## Y/W co-doped tetragonal ZrO$_2$ (P42/nmc) with 12.5% Y and 6.25% W on the cation sites, fully relaxed Zr$_{26}$Y$_4$W$_2$O$_{64}$ supercell, one special quasi-random structure
r2SCAN+rVV10 results
remark: the tetragonal cell is distorted, and is tetragonal only on average
average Bader charge of Y: 2.26 e
average Bader charge of Zr: 2.70 e
average Bader charge of W: 3.12 e
average Bader charge of O: -1.33 e

## CoSi$_2$(111) (bare, Si-Co-Si termination), O atom (bonded to N, and to Si of the surface) of intact adsorbed Co(CO)3(NO), adsorbate coverage of 0.91 per nm²
PBEsol ΔSCF on r2SCAN+rVV10 geometries results
remark: its lab check passed, but had no case like this; at best metastable, as a reacted form is lower
BE(O 1s) relative to the Fermi edge with single-line experimental calibration: 531.11 eV

## CCCCC(a) → CCC(a) + C2(a) on the iridium (111) surface
RPBE//rev-vdW-DF2 results
activation energy from the adsorbed reactant: 1.74 eV

## amorphous InGaZnO$_4$ generated with a cooling rate of 3 K/ps, O atom (bonded to 2 In, 1 Ga and 1 Zn; 3.90 Å from the defect) at an O vacancy (charge +2; the missing O was bonded to 2 In and 2 Ga; nearest metals Ga at 2.0 Å, Ga at 2.3 Å, In at 2.5 Å, In at 2.5 Å and Ga at 3.0 Å)
LAK on r2SCAN geometries results
remark: such values missed their lab check; a learned potential made the glass
¹⁷O NMR quadrupolar coupling parameter C_Q: -3.27 MHz